* monoclinic Zr2CuGa3 (space group Cm, No. 8), (11-2) surface: r²SCAN E_surf 1.62 J/m^2
* cubic GdCo2 (space group Fd-3m, No. 227), (331) surface: r²SCAN E_surf 1.47 J/m^2
* tetragonal MnAlSi (space group P4/nmm, No. 129), (111) surface: r²SCAN E_surf 1.49 J/m^2
* trigonal BeHfN2 (space group P3m1, No. 156), (11-20) surface: r²SCAN E_surf 1.57 J/m^2
* rhombohedral magnesium telluride (space group R-3m, No. 166), (01-12) surface: r2SCAN+rVV10 E_surf 0.58 J/m^2
* Ta2VRh (space group Fm-3m), (111) surface: r²SCAN E_surf 3.04 J/m^2
* Zn2CoMn9N12 (space group P-3m1), (10-10) surface: r²SCAN E_surf 1.88 J/m^2
* hexagonal LuScVMoC4 (space group P-6m2, No. 187), (0001) surface: GGA-PBEsol E_surf 2.48 J/m^2